DFT results

ordered AgInTe$_{1.5}$Se$_{0.5}$ [C2, monoclinic] | HSE06 hybrid DFT | calculated smallest direct gap: 0.95 eV | bandgap calculated with spin–orbit coupling (SOC): 0.76 eV